Simulation summary

Formula; Space group; Case; Functional; Remark; Result
gas-phase silylation reaction WO₂Cl₂ + SiH₂Cl₂ → WO₂(SiHCl₂)Cl + HCl; -; -; transition-state theory with Eckart tunneling on PW6B95-D3(BJ)//ωB97X-D3(BJ); not checked against measurements; "log10 of the rate constant in cm³ molecule⁻¹ s⁻¹ (100 °C, high-pressure limit) -38.5; log10 of the rate constant in cm³ molecule⁻¹ s⁻¹ (200 °C, high-pressure limit) -33.4; log10 of the rate constant in cm³ molecule⁻¹ s⁻¹ (300 °C, high-pressure limit) -30.1; log10 of the rate constant in cm³ molecule⁻¹ s⁻¹ (400 °C, high-pressure limit) -27.8"
Mo(110), with half a layer of O in threefold hollows (2×1); -; "surface Mo atom (bonded to O and 10 Mo, and to F of the adsorbate; 1.2 Å below the adsorbate-free surface's top heavy atom; one of 3 alike) beside reacted ClF3 (split into Cl (on Mo) and 3 × F (on Mo)), coverage 0.89 per nm²"; r2SCAN ΔSCF on r2SCAN+rVV10 geometries; "its lab check passed, but had no case like this; other products may be lower"; "core-level Mo 3d5/2 binding energy (from the Fermi level, calibrated to one measured line) 228.21 eV; core-level Mo 3d5/2 binding-energy shift (relative to the substrate's own line) 0.31 eV; initial-state part of the Mo 3d5/2 shift (relative to the substrate's own line) 0.42 eV; final-state (screening) part of the Mo 3d5/2 shift (relative to the substrate's own line) -0.11 eV"
aqueous-phase F⁻ attack that cleaves the Si–N bond of the SiN_x model cluster SiF₃-NHSiF₃; -; 1 M etchant, 3 more waters treated explicitly, associative channel, distinct from the lowest-lying path found; LC-ωPBE-D3(BJ)/SMD//B3LYP-D4; "this method missed its lab check; ωB97M-V's Si-N barriers are far below those from measured etch rates"; Gibbs energy barrier at 25 °C (largest rise from the reactants or any minimum reached first) 52.6 kJ/mol
V_O+H complex in a-InSbO with In:Sb = 5:1; -; In–H–In bridge in charge state 0, bonds of 1.86 and 1.90 Å, min. H···O separation 2.47 Å; r2SCAN; a learned potential made the glass; Bader charge of H -0.46 e
planar-constrained layered hexagonal phase of Al₀.₆₇Sc₀.₃₃N with 4.17% of the cations replaced by Hf and 4.17% of the anions by C; -; σ = 0, single SQS configuration, Al₃₀Sc₁₆Hf₂C₂N₄₆; r2SCAN+rVV10; -; "volume per cation site 22.30 Å³; c/a ratio 1.256"
pristine α-Al₂O₃(0001); -; "surface Al atom (bonded to H and 3 O; 0.5 Å above the adsorbate-free surface's top heavy atom) beside the adsorbed product of the step SiH3* → SiH2* + H* (earlier: SiH3(NiPr2) dissociates at its bond to NiPr2), adsorption density 0.73 nm⁻²"; r2SCAN ΔSCF on r2SCAN+rVV10 geometries; "its lab check passed, but had no case like this; the product may have lower forms"; "core-level Al 2p3/2 binding-energy shift (relative to the substrate's own line) -1.29 eV; initial-state part of the Al 2p3/2 shift (relative to the substrate's own line) -1.57 eV; final-state (screening) part of the Al 2p3/2 shift (relative to the substrate's own line) 0.28 eV"
silicon carbide; P6₃mc, No. 186; oxygen on the carbon sublattice at a threading edge dislocation with b = 1/3⟨11-20⟩, polytype 4H, 1/3⟨11-20⟩(11̄00) slip system, ξ = [0001], minimum-energy core among those found, linear defect density of 1 per 10.1 Å; dielectric-dependent r2SCAN hybrid on r2SCAN geometries; "the same calculation in r2SCAN missed its lab check in Si; may not be converged with the cell's size; a better reconstructed core would probably bind less"; binding energy to the dislocation (positive if they attract, Fermi level at mid-gap, charge 0 at the core and +2 in the bulk) 4.79 eV
gallium antimonide; -; Nb_Ga; r2SCAN+rVV10 with HSE06 band edges; -; only stable charge 0.00 e
aluminum; Fm3̄m, No. 225; randomly distributed Sn_Al substitutional defects, concentration of 25.0 per 100 host sites; PBEsol; "the lattice partly rebuilt itself on relaxing; a cell changed shape, which a film might not allow"; "root-mean-square displacement of the atoms from their lattice sites 0.72 Å; largest principal strain against the perfect crystal at equal volume (in any cell, uncertain by up to 2 points) 11.5 %"
(100)-oriented Si₀.₅Ge₀.₅ with a bare surface (tilted dimers, p(2×2) superstructure); -; F atom (bonded to Si of the surface) of reacted NF3 (split into FN (on Ge and Si), F (on Si) and F (on Ge)), adsorption density 0.82 nm⁻²; PBEsol ΔSCF on r2SCAN+rVV10 geometries; "one random arrangement of the alloy; other products may be lower"; core-level F 1s binding energy (from the vacuum level of the adsorbate-free surface, calibrated to one measured line) 690.26 eV
TS3 of OH⁻ attack on the Si-Si bond of the silicon cluster model SiH(SiH₃)₂-SiH₃ in aqueous solution; -; "1 further explicit water, etchant at 1 mol/L, associative path; at this point: H transfer"; B3LYP-D4/C-PCM; -; "Si-Si distance (bond to the leaving group) 4.013 Å; magnitude of the imaginary frequency 1020 cm-1"
Hf(HF)NF₂ adsorbed on the Hf/N termination of HfN(100); -; -; RPBE//rev-vdW-DF2; the same calculation in rev-vdW-DF2 missed its lab check; formation energy (against Hf(s), HF(g), NH3(g) and H2(g)) -4.69 eV
hafnium orthosilicate; I4₁/amd, No. 141; N_O-P_Si complex, charge 0, atom: N with 1 P at 1.55 Å and 2 Hf at 2.11 to 2.21 Å, part of the defect; HSE06 ΔSCF on r2SCAN geometries; such values missed their lab check; core-level N 1s binding-energy shift (relative to N on O's site at charge -1) 1.34 eV
A-lanthanum(III) oxide; -; N_O-N_O complex, charge +2, spin 1, on the O site with 6 La at a mean 2.73 Å and the O site with 4 La at a mean 2.39 Å, about Cs symmetry, nucleus: La with 5 O at 2.28 to 2.66 Å and 2 N at 2.47 to 3.04 Å, 3.04 Å from the atom with the most spin, mean of 2 alike; PBEsol on HSE06 geometries; the isotropic part lacks core polarization; "isotropic ¹³⁹La hyperfine coupling a 34.1 MHz; axial ¹³⁹La hyperfine coupling b (A∥ = a + 2b) 8.38 MHz"
amorphous 1:3:2 indium-gallium-zinc oxide; -; "O atom (neighbours Ga at 1.85 Å (which has 4 O), Ga at 1.88 Å (4 O), Zn at 1.96 Å (4 O); 3.54 Å from the defect) at an O vacancy (charge 0; the missing O was bonded to 1 Ga and 3 Zn; nearest metals Zn at 1.2 Å, Ga at 1.4 Å, Zn at 3.0 Å, Zn at 3.2 Å and Ga at 3.2 Å)"; r2SCAN; "not checked against measurements; a learned potential made the glass; includes a lasting rearrangement of the glass; with the core hole its sign may differ"; "initial-state O 1s binding-energy shift (relative to its element's mean in the defect-free film) -0.12 eV; initial-state O 1s binding-energy shift (relative to the same atom without the defect) -1.10 eV"
Ir(111), with a quarter layer of O in fcc hollows (2×2); -; band of the antisymmetric Pt-C stretch of CH3 bonded to Pt (one mode per cell) at the reacting site after the step Pt(MeCp)Me3 → C9H15Pt* + H* (Pt(MeCp)Me3 dissociates at a C-H bond of the ring's methyl), lateral cell size 1.0 nm²; PBEsol; "not checked against measurements; the product may have lower forms"; infrared intensity (per cell, field normal to the surface) 3.0 km/mol
calcium fluoride; Fm3̄m, No. 225; Na_Ca-Hᵢ complex, lowest-energy configuration for each charge state; DD-r2SCAN; not checked against measurements; "transition level above valence band (+1/0) 2.76 eV; pressure coefficient of the transition level's height above the valence band (+1/0) -15 meV/GPa; pressure coefficient of the transition level's depth below the conduction band (+1/0) 86 meV/GPa"
substitutional Be on the Ta site in amorphous TaB₂; -; sample mean, one value per site; RPBE on r2SCAN geometries; "not checked against measurements; a learned potential made the glass; some hops end in hardly any well; some hops differ from the host atom's; only 2 sites gave a value; sites were chosen for an easy hop of the host's atom"; activation energy of the vacancy hop relative to Ta's own (barrier difference less binding) -0.82 eV
reaction Ni(iPr-amd)2* → Ni(CH3CH(CH2)NC(CH3)NCH(CH3)CH3)(iPr-amd)* + H* on Al/Ni-terminated NiAl(110) precovered with 0.6 iPr-amd per nm²; -; 1.64 nm² cell, iPr-amd: N,N'-diisopropylacetamidinate; RPBE//rev-vdW-DF2; "the layer rearranges into a higher form than its reference, and a lower one may exist; the reactant is unbound in this method, so this means little"; activation barrier from the adsorbed reactant 1.14 eV
Ge–Si oxidation by H₂O₂(aq) in SiGe modeled as the GeH₂(SiH₃)-SiH₃ cluster; -; multistep oxidation in 1 M etchant with 2 extra explicit solvent waters; DLPNO-CCSD(T)/CBS//B3LYP-D4 plus ωB97M-V/SMD solvation; this method missed its lab check; "Gibbs energy of the reactant complex relative to the separated reactants (25 °C) 28.4 kJ/mol; Gibbs energy of the intermediate relative to the separated reactants (with the bond whole, 25 °C) 132.5 kJ/mol; Gibbs energy of the second transition state relative to the separated reactants (Ge-O forms, Ge-Si breaks, O-O breaks and H transfer, 25 °C) 142.0 kJ/mol; Gibbs energy of the product complex relative to the separated reactants (25 °C) -405.7 kJ/mol"
gas-phase oxygen transfer NbHCp2 + N2O → NbH(O)Cp2 + N2; -; -; ωB97X-D3(BJ); -; "reaction entropy at 298 K and 1 bar -4.1 J/(mol K); zero-point contribution to the reaction enthalpy -1.5 kJ/mol"
fluorinated rutile TiO₂ (110) surface in reconstructed form, terminal and bridging F present, with 2.6 O per nm² replaced by 2 F each; -; lateral cell area of 1.15 nm²; rev-vdW-DF2//r2SCAN+rVV10; "a rebuilt layer, which a real surface needn't reach; sensitive to the slab's thickness"; shift of the vacuum level from the unmodified surface (against the potential deep in the slab) 0.07 eV
fluorinated monoclinic HfO₂(001) surface with 7.6 bridging F atoms per nm²; -; "surface O atom (bonded to 2 Hf, and to Al of the adsorbate; 0.2 Å below the adsorbate-free surface's top heavy atom) beside intact adsorbed AlCl3, adsorption density 0.95 nm⁻²"; r2SCAN ΔSCF on r2SCAN+rVV10 geometries; "its lab check passed, but had no case like this; one of several forms of this termination; the surface is metastable, as it has a lower form"; "core-level O 1s binding energy (from the vacuum level of the adsorbate-free surface, calibrated to one measured line) 536.83 eV; core-level O 1s binding-energy shift (relative to the substrate's own line) 0.39 eV; initial-state part of the O 1s shift (relative to the substrate's own line) -0.14 eV; final-state (screening) part of the O 1s shift (relative to the substrate's own line) 0.53 eV"
amorphous 3:2:1 indium-gallium-zinc oxide; -; O atom (neighbours Ga at 1.92 Å (which has 5 O), In at 2.17 Å (6 O), In at 2.20 Å (5 O), In at 2.32 Å (5 O)), melt-quench model no. 1, without defects, 1 eV smearing, energy calibration from the experimental ZnO peak position; r2SCAN with half a core hole; "not checked against measurements; a learned potential made the glass"; "peak cross-section of the O K-edge absorption (1st of 3 peaks) 1.31 Mb; peak cross-section of the O K-edge absorption (2nd of 3 peaks) 0.94 Mb; peak cross-section of the O K-edge absorption (3rd of 3 peaks) 0.78 Mb"
surface reaction MoF₆_ad → MoF₅_ad + F_ad on Si-terminated Mo₃Si(110) in the presence of 5.2 coadsorbed I per nm²; -; simulation cell of 1.35 nm² in the surface plane; harmonic transition-state theory on rev-vdW-DF2; "this method missed its lab check on clean surfaces' barriers; any barrier to entering the layer is left out; may be too fast, as any rise to the separated fragments isn't counted"; log10 of the reaction probability per collision from the gas (300 °C, if the layer doesn't block it) 0.0
initially adsorbate-free W(110) slab with H added at an areal density of 28.3 nm⁻²; -; recoil ejection of WH from the surface, WH kicked collectively along the outward normal, 10 W–W + 4 W–H bonds to the surface, W depth 1.73 Å below the top atom, cell area 0.85 nm², 0 K; r2SCAN; this method missed its lab check on differences between elements' cohesive energies; frozen-atom removal energy (to take neutral WH far away with every atom frozen) 10.15 eV
protolytic elimination of HCl from IrCl(CO)₃ + H₂O₂ to form Ir(OOH)(CO)₃ in the gas phase; -; -; ωB97M-V//ωB97X-D3(BJ); -; "Eckart tunneling factor at the highest transition state (100 °C) 1; Eckart tunneling factor at the highest transition state (200 °C) 1; Eckart tunneling factor at the highest transition state (300 °C) 1; Eckart tunneling factor at the highest transition state (400 °C) 1"
the reaction CH3CH2OH* → CH2CH2OH* + H* on Ru(0001) precovered with 0.6 cymene per nm²; -; 1.59 nm² cell, cymene: p-cymene; harmonic transition-state theory on RPBE//rev-vdW-DF2; -; "log10 of the forward rate constant in s⁻¹ (200 °C) 4.0; log10 of the forward rate constant in s⁻¹ (300 °C) 5.4; log10 of the forward rate constant in s⁻¹ (400 °C) 6.4; log10 of the backward rate constant in s⁻¹ (300 °C, per site at unit coverages) 7.1"
O-vacancy–H complex near the interface of Hf₀.₅Zr₀.₅O₂ on SiO₂ on Si(001); -; interface 2 (first one between SiO₂ and Hf₀.₅Zr₀.₅O₂), 0.1 Å into a-Hf₀.₅Zr₀.₅O₂; r2SCAN; "one site in one model; the defect moves or rebonds away from this site; includes a wider rearrangement of the stack; a lower structure may be missing; the passivant doesn't stay bonded at the defect; its depth differs with its charge; not checked against measurements"; binding energy (positive if bound) relative to a free H atom (Fermi level at the VBM of Si) 2.02 eV
(100) surface of β-ZrF₄ with one ZrF₄ unit added; -; ligand transfer F* + BCl3 → Cl* + BFCl2, which hands Cl to the added Zr atom (originally bonded to 6 F), lateral cell area of 1.54 nm²; ωB97M-V//r2SCAN+rVV10; not checked against measurements; "adsorption energy before reaction (negative if bound) -0.65 eV; reaction energy (from the separated reactants to the separated products) -0.33 eV; reaction energy (from the separated reactants to the adsorbed products, before desorption) -0.62 eV; desorption energy of the gaseous product 0.29 eV"
2 Ga_Mg + 1 V_Mg in 16-formula-unit rock-salt MgO; -; minimum-energy configuration among those sampled, fully optimized, I4/mmm symmetry, a ≤ b ≤ c in pseudocubic notation; PBEsol; the same calculation in PBEsol on the r2SCAN+rVV10 structure missed its lab check; "optical permittivity along a 3.31; optical permittivity along b 3.31; optical permittivity along c 3.37"
Zn₂SnO₄ (P₄₁₂₂) doped with 3.1×10^21 cm^-3 Hf on Zn sites (12.5% substitution); -; neutral dopant in a periodic supercell, site coordinated by 6 O, undoped r2SCAN lattice parameters, site symmetry 1, without SOC; LAK on r2SCAN geometries; "not checked against measurements; another form is close in energy, and other methods may prefer it"; "theoretical mean energy of the lowest impurity band in the gap (above the valence band edge) 0.16 eV; theoretical bottom of the lowest impurity band in the gap (above the valence band edge) 0.03 eV; theoretical top of the lowest impurity band in the gap (above the valence band edge) 0.27 eV; filling of the lowest impurity band in the gap 100 %; share on Hf of the lowest impurity band in the gap 1 %; share on Hf's neighbors of the lowest impurity band in the gap 9 %"